ωB97M-V/C-PCM//B3LYP-D4 gives the aqueous cleavage of the Si-C bond of Si(CH2SiH3)(OH)2-CH2SiH3 (a cluster model of SiC or SiCO) by HF2⁻ (3 further explicit waters, etchant at 1 mol/L, associative path) (remark: this method missed its lab check) a Gibbs energy barrier at 25 °C (largest rise from the reactants or any minimum reached first) of 145.6 kJ/mol and a log10 of the Eyring rate per bond in s⁻¹ (25 °C, 1 mol/L of etchant) of -12.7.

scalar-relativistic PBE0 gives an isolated pair of neutral Ne and Xe atoms (lowest electronic state found, relative to the separate atoms) (remark: the same calculation in r2SCAN missed its lab check on noble gases' repulsion below 80 eV) an interaction energy (1.8 Å apart) of 6.286 eV, an interaction energy (2 Å apart) of 3.309 eV, an interaction energy (2.2 Å apart) of 1.693 eV, an interaction energy (2.4 Å apart) of 0.843 eV, an interaction energy (2.6 Å apart) of 0.408 eV and an interaction energy (2.8 Å apart) of 0.190 eV.

r2SCAN+rVV10 gives polar orthorhombic (Pca21) HfO2 with Ba on 3.12% of the cation sites and compensating vacancies on 1.56% of the O sites (one Hf31BaO63 quasi-random supercell as a single-domain (111) film, equibiaxial strain of -1%, Voigt axes set with 1 on the long axis and 3 on the polarization vector counted from the fluorite structure) (remark: not checked against measurements) a piezoelectric constant e33 of -1.63 C/m², a piezoelectric constant e31 of -1.38 C/m², a piezoelectric constant e32 of -1.67 C/m², a piezoelectric constant e15 of -0.19 C/m² and a piezoelectric constant e24 of 0.57 C/m².

LAK on r2SCAN geometries gives a Ga atom (bonded to 4 O; 3.41 Å from the defect) at an O vacancy (charge 0; the missing O was bonded to 2 In and 2 Zn; nearest metals Zn at 1.6 Å, Zn at 1.9 Å, In at 2.1 Å, In at 2.5 Å and Ga at 3.4 Å) in amorphous In-Ga-Zn oxide (In:Ga:Zn = 2:1:1) (remark: such values missed their lab check; a learned potential made the glass) a quadrupole coupling C_Q of ⁷¹Ga of -15.9 MHz.